Pt2Cr3O7 in P3
functional: r2SCAN
net spin moment: 0.1 μB/atom

CsMnIrH6 in P2_12_12_1
functional: r2SCAN
ΔEf: -0.3 eV atom⁻¹

Fe9Si in I4_1/a
functional: r2SCAN
maximum local moment m_max: 2.71 μB
magnetization: 2.30 T
abs((N_↑ − N_↓)/(N_↑ + N_↓)) at EF: 24 %
FM stabilisation energy against the most favourable competing order: 139 meV per magnetic atom

BaGdYSiTe2 in P3m1
functional: r2SCAN
V/N: 32 Å³/atom

FeTiAsSe2 in P6_3/mmc
functional: r2SCAN+rVV10
net spin moment: 0.4 μB/atom

Mg3CdPb2 in P-4m2
functional: r2SCAN
V/N: 27 Å³/atom

Y6Co13Cu5 in R-3m, u: 5.9, double counting: fixed, bands: r2scan, kelvin: 600
functional: r2SCAN+DMFT at 600 K with U = 5.9 eV and a fixed double counting
minimum of the magnetic-ion character at the VBM and at the CBM (DMFT, 0 if gapless or if the gap is set by a wide band): 0.00 %

cubic double perovskite Ba2ZnUO6
functional: HSE06
calculated energy gap: 3.6 eV

Na3LaBi2Se6 in C2/m, light: 520, lifetime: 1, gap: HSE06, bands: semilocal
functional: a photovoltaic cell's simulation (drift-diffusion, with HSE06's gap and AMSET on r2SCAN's bands)
PCE under a 520 nm laser: 47.8 %
Voc under 520 nm laser irradiation: 1.44 V
short-circuit current density Jsc normalized to laser irradiance at 520 nm: 394 mA/W
PV cell fill factor under monochromatic laser light at 520 nm: 84 %

Fe2VO4F in I4_1/amd
functional: r2SCAN+U
maximal altermagnetic spin-splitting energy: 0.39 eV
avg. altermagnetic splitting ΔE_avg: 0.108 eV
stabilization energy of the best altermagnetic state over the best non-altermagnetic state: 7.7 meV per magnetic atom

KCo3Ru4O12 in P-1, (001) surface
functional: r2SCAN
E_surf: 0.4 J m-2

Cu4HfO4 in P-3m1
functional: r2SCAN
V/N: 13 Å³/atom

Fe2Ni2PdAs4 in Cm
functional: r2SCAN+rVV10
V/N: 15 Å³/atom

K12Ga5Ge7H41 in Pm
functional: r2SCAN
V/N: 16 Å³/atom

Ca2MnAl3 in R-3m, double counting: fixed, bands: pbesol, kelvin: 600
functional: PBEsol+DMFT at 600 K with a fixed double counting
minimum of the magnetic-ion character at the VBM and at the CBM (DMFT, 0 if gapless or if the gap is set by a wide band): 0.00 %
average long-lived magnetic moment of the Mn atoms from DMFT: 3.34 μB

AlSn2Se5F in Pmm2
functional: r2SCAN+rVV10
ρ_calc: 4.99 g cm⁻³
formation energy with respect to competing phases: 50 meV atom⁻¹
E_coh: 3.79 eV atom⁻¹

Ti8Zn12Sn21 in P-4
functional: the learned potential PET-MAD, at its own relaxed structure and not DFT's
mean atomic volume of the MLFF-optimized structure: 23.88 Å³/atom
formation energy from a machine learning potential at its own optimized geometries: -0.020 eV atom⁻¹
MLIP energy above competing phases (MLIP-relaxed structures): 160 meV atom⁻¹

Cs4Sb2IBrCl10 in P4mm
functional: HSEsol
V/N: 33 Å³/atom

Ca3Fe2B4C4As2 in C2, double counting: fixed, bands: pbesol, kelvin: 600
functional: PBEsol+DMFT at 600 K with a fixed double counting, paramagnetic
DMFT gap in the paramagnetic phase: 0.0 eV
effective mass enhancement from dynamical mean-field theory: 3.62
Sommerfeld parameter γ per f.u. in dynamical mean-field theory (DMFT): 47.8 mJ/(mol K²)
largest persistent on-site moment along one axis in the paramagnetic DMFT solution: 1.55 μB
largest equal-time local moment along one axis in DMFT: 2.26 μB

ZrTc in Pm-3m
functional: r2SCAN
net spin moment: 0.0 μB/atom

FeSn(SeO3)2 in P6_3/mmc
functional: r2SCAN+U+rVV10
ρ_calc: 4.23 g cm⁻³
formation energy with respect to competing phases: 295 meV atom⁻¹

Mg3MoN4 in P-1
functional: PBEsol
bulk modulus K: 148 GPa

Fe6PdCuAl8 in P4/mmm
functional: r2SCAN
V/N: 13 Å³/atom

SrMn2Co2GaAl2As in P4mm
functional: r2SCAN
formation energy with respect to competing phases: 194 meV atom⁻¹

Ni2CdPb in Fm-3m
functional: r2SCAN+rVV10
V/N: 16 Å³/atom

Rb2CdOF2 in Immm
functional: GW (G0W0 from HSE06)
calculated energy gap: 3.9 eV

Hg3SeS2 in Cc
functional: HSEsol
V/N: 26 Å³/atom

LiB5O2N4 in P-4m2
functional: r2SCAN
ΔEf: -1.7 eV atom⁻¹

BiMg2Se3F in R-3
functional: r2SCAN+rVV10
net spin moment: 0.0 μB/atom

NbWMn6 in Cm
functional: r2SCAN
remark: the magnetic order is undecided
net spin moment: 0.1 μB/atom

Co2NiAl2 in I4mm, double counting: fixed, bands: pbesol, kelvin: 600
functional: PBEsol+DMFT at 600 K with a fixed double counting
minimum of the magnetic-ion character at the VBM and at the CBM (DMFT, 0 if gapless or if the gap is set by a wide band): 0.00 %

WOI2 in Pmmn
functional: r2SCAN+rVV10
net spin moment: 0.0 μB/atom